{"formula": "Co2AgSn4", "sg": "R-3m", "xc": "r2SCAN", "density of states within about 0.2 eV of the Fermi energy [states/eV per atom]": 0.507}
{"formula": "La3As2S", "sg": "P-3m1", "xc": "PBEsol", "density of states within about 0.2 eV of the Fermi energy [states/eV per atom]": 0.328, "Hill shear modulus [GPa]": 43.64, "polycrystalline Young's modulus (Hill) [GPa]": 110.0, "elastic stiffness coefficient c11 [GPa]": 133.0, "elastic stiffness coefficient c12 [GPa]": 41.25, "elastic stiffness coefficient c13 [GPa]": 57.39}